Simulation summary

Task: estimate the r2SCAN on r2SCAN+rVV10 geometries result for a surface O atom (bonded to 5 La; 3.4 Å below the adsorbate-free surface's top heavy atom) beside the adsorbed product of the step O-H* + O-AlMe2* → (O)2AlMe* + CH4 (earlier: AlMe3 monomer binds at O-H and loses Me as CH4) on hydroxylated hexagonal La₂O₃(0001) with a surface OH concentration of 10.0 × 10¹⁴ cm⁻² (θ = 0.83 nm⁻²) (remark: one of several forms of this termination; the surface is metastable, as it has a lower form; the product may have lower forms).
Answer: ground-state q_Bader(O) -1.39 e

Q: What does r2SCAN on r2SCAN+rVV10 geometries give for a surface O atom (bonded to 2 Hf; accepting an H bond from N; 0.9 Å below the adsorbate-free surface's top heavy atom) beside reacted Sn(NMe2)4 (turned into C8H25N4Sn (with H from the slab, on Hf and N)) on aminated (001) surface of monoclinic HfO₂ with 3.8 bridging NH₂ and 3.8 bridging OH groups per nm² (θ = 0.95 nm⁻²) (remark: the surface is metastable, as it has a lower form; other products may be lower)?
A: The ground-state q_Bader(O) is -1.29 e and the Bader charge of O with the core hole (hole charge included) is -0.78 e.

Q: What does r²SCAN give for a fluorine–titanium defect pair (F(O)–Ti(Zr)) in monoclinic ZrO₂ (charge +1, on the O site with 3 Zr at 2.05 to 2.16 Å, atom: O with 1 Ti at 1.88 Å and 2 Zr at 2.17 to 2.21 Å, 1.9 Å from the defect)?
A: The O Bader charge q (ground state) is -1.21 e and the shift in the QTAIM atomic charge of O from its value in the defect-free crystal is 0.09 e.